Computed values

gaseous SiCl3(OAc) was studied in PBE0-D3(BJ), where its Si-Cl bond distance, center to ligand equals 2.018 Å, its min. d(Si-O) (central atom–ligand) equals 1.649 Å, its r_max(Si–O), central atom to ligand equals 2.922 Å, its IAO atomic charge at the Si center equals 1.31 e and its Bader charge of the central Si atom equals 3.05 e. the transition state of the gas-phase ligand exchange SiCl4 + SiH(CH3)3 → SiHCl3 + SiCl(CH3)3 (singlet path) was studied in ωB97X-D3(BJ), where its interatomic distance R(Si-Cl) of the incipient bond equals 2.51 Å and its MBO(Si···Cl) for the bond being formed equals 0.47. Within ωB97X-D3(BJ), gaseous SiCl2(NH2) (name: amidodichlorosilicon) is found to have a Si–Cl distance (center to ligand) of 2.057 Å, a Si–N interatomic distance of 1.706 Å, a bond angle ∠(Cl–Si–Cl) of 111 ° and a Cl–Si–N valence angle of 107 °. gaseous SiCl3(O2CH) was studied in PBE0-D3(BJ), where its Si-Cl bond distance, center to ligand equals 2.018 Å, its min. d(Si-O) (central atom–ligand) equals 1.656 Å, its r_max(Si–O), central atom to ligand equals 2.982 Å, its IAO atomic charge at the Si center equals 1.31 e and its Bader charge of the central Si atom equals 3.05 e. the saddle point of the gas-phase WCl₅ + c-(OSiH₂OSiH₂) → W(OSiH₂OSiH₂Cl)Cl₄ reaction (doublet path; second reactant: a molecular model of a siloxane ring of two Si; surface modeled: silica) was studied in ωB97X-D3(BJ), where its interatomic distance R(Si-Cl) of the incipient bond equals 2.31 Å and its MBO(Si···Cl) for the bond being formed equals 0.67. the first transition state in the aqueous cleavage of the Si-Cl bond of SiH(SiH3)2-Cl (a cluster model of silicon after a halogen's etch) by HF (3 further explicit waters, etchant at 1 mol/L, associative path; at this point: Si-F forms and 2 H transfers) was studied in B3LYP-D4/C-PCM, where its Si–Cl(leaving group) distance equals 2.227 Å, its magnitude of the unstable-mode frequency equals 195 cm⁻¹, its silicon–fluorine separation along the forming bond equals 2.300 Å and its ∠(incoming group···central atom–leaving group) equals 175 °. the product complex (PC) for the ligand exchange ReCl₅(g) + Si₂H₆(g) → ReHCl₄(g) + SiH₃SiH₂Cl(g) (S = 1) was studied in ωB97X-D3(BJ), where its Si-Cl bond distance (bond that forms during the reaction) equals 2.06 Å and its Mayer bond order (MBO) of the Si–Cl bond created during the reaction equals 1.17. Within B3LYP-D4/C-PCM, the third transition state in the aqueous cleavage of the Si-Cl bond of SiCl2(OH)-Cl by water (helped by HF) (3 further explicit waters, etchant at 1 mol/L, associative path; at this point: Si-Cl breaks and H transfer) is found to have a Si–Cl(leaving group) distance of 2.541 Å and a magnitude of the unstable-mode frequency of 91 cm⁻¹. gaseous SiCl2BrI⁺ (doublet, cation of: bromodichloroiodosilane) was studied in ωB97X-D3(BJ), where its Si–Cl distance (center to ligand) equals 1.975 Å, its Si–Br interatomic distance equals 2.198 Å, its Si–I interatomic distance equals 2.469 Å, its Br–Si–Cl valence angle equals 114 °, its Br–Si–I valence angle equals 83 ° and its bond angle ∠(Cl–Si–Cl) equals 116 °. Within B3LYP-D4/C-PCM, the second transition state in the aqueous cleavage of the Si-Cl bond of Si(OSiH3)2(OH)-Cl (a cluster model of SiO2 with leftover Cl) by water (helped by HF) (3 further explicit waters, etchant at 1 mol/L, associative path; at this point: Si-Cl breaks and H transfer) is found to have a Si–Cl(leaving group) distance of 2.621 Å and a magnitude of the unstable-mode frequency of 73 cm⁻¹. the transition state for the gas-phase addition reaction MoO₂Br₂ + SiH₂Cl₂ → MoO(SiH₂ClO)Br₂Cl (on the singlet surface) was studied in ωB97X-D3(BJ), where its Si-Cl distance (breaking bond) equals 2.36 Å, its Mayer bond order of the scissile silicon–chlorine bond equals 0.58, its interatomic distance R(Mo-Cl) of the incipient bond equals 2.47 Å, its MBO(Mo···Cl) for the bond being formed equals 0.67, its interatomic distance R(Si-O) of the incipient bond equals 1.83 Å and its MBO(Si···O) for the bond being formed equals 0.66. Within ωB97X-D3(BJ), the transition state of the gas-phase reaction SiCl3(CH2CH2CH3) + Si(NH2)(OSiH3)3 → SiCl2(NH2)(CH2CH2CH3) + SiCl(OSiH3)3 (singlet path, step 2 of 2; second reactant: a molecular model of an amino group on oxide; surface modeled: silicon oxynitride) is found to have a r(Si–Cl) of the scissile bond of 3.74 Å, a Si-Cl MBO (bond broken on reaction) of 0.03, a r(Si–N) of the scissile bond of 1.87 Å, a Si-N MBO (bond broken on reaction) of 0.81, a Si-N bond distance (bond that forms during the reaction) of 1.81 Å and a Mayer bond order (MBO) of the Si–N bond created during the reaction of 0.97.